First-principles data

| compound | symmetry | system | theory | remark | result |
|---|---|---|---|---|---|
| P3 Ru1 | P-1, no. 2 | (001)-oriented surface, film thickness 3.6 Å | DFT-r2SCAN | - | surface energy γ 1.5 J/m^2 |
| Co1 Fe6 | I4/mmm, no. 139 | (110)-oriented surface, film thickness 7.9 Å | DFT-r2SCAN | - | theoretical bandgap 0.0 eV |
| thallium manganese trichloride (TlMnCl3) | Pnma, no. 62 | (001)-oriented surface, film thickness 21.7 Å | DFT-PBEsol | - | highest spin moment of any atom 4.392 μB |
| Br6 Re1 Tl2 | C2/m, no. 12 | 2D sheet, 1L | rVV10 | not the ground state | electron affinity χ 4.9 eV |
| In4 Sb1 Te3 | I4/mmm, no. 139 | (100)-oriented surface, film thickness 6.1 Å | r2SCAN+SOC | - | WF 4.5 eV |
| Rb2AcOsO6 | Fm-3m | (110) surface, 9.2 Å film | DFT-r2SCAN | - | N(E) within ~0.2 eV of EF 0.479 states/eV per atom |
| Cs3RbSn4Bi4 | Cm | - | DFT-r2SCAN | - | mass per unit volume 5.728 g/cm³; mean nearest-neighbor separation 3.291 Å; a-axis lattice constant 29.43 Å; cell length b 4.616 Å; c-axis length 7.956 Å; β (conventional cell) 105.7 deg |
| Co3 Ir4 Ru1 | P4/mmm, no. 123 | (110)-oriented surface, film thickness 5.6 Å | DFT-PBEsol | - | theoretical bandgap 0.0 eV |
| Ba5 O14 V5 | P-3m1, no. 164 | Hf(V) defect (site 2 of 3), 1-in-5 replacement | BEEF-vdW | doubtful | substitutional energy -2.1 eV |
| ordered SrNiGe0.5Si0.5 | P4mm, no. 99 | - | DFT-r2SCAN | - | theoretical bandgap 0.0 eV |
| Ba4 Bi1 Se2 | I41/amd, no. 141 | Y(Ba) defect, 1-in-16 replacement | DFT-r2SCAN | - | substitutional energy 1.3 eV |
| Cd2 S7 Zn5 | R3m, no. 160 | P(S) defect (site 5 of 7), 1-in-21 replacement | MACE-MPA-0 (machine-learned potential) | - | substitutional energy 1.5 eV |
| Ag6 As5 Ba2 | I4/mmm, no. 139 | neutral V(Ba) defect, 26-atom cell, chemical potentials of the pure elements | DFT-PBEsol | - | energy of formation 3.6 eV |
| Co1 Fe1 Ga1 | I4mm, no. 107 | (100)-oriented surface, film thickness 4.3 Å | MACE-MPA-0 (machine-learned potential) | - | surface energy γ 2.0 J/m^2 |
| Cd1 Hg2 S3 | Cc, no. 9 | (010)-oriented surface, film thickness 18.6 Å | DFT-HSE06 | - | surface energy γ 0.3 J/m^2 |
| La4 Sc1 Y4 | I4/mmm, no. 139 | - | MACE-MPA-0 (machine-learned potential) | - | mean atomic volume 34 Å³ per atom |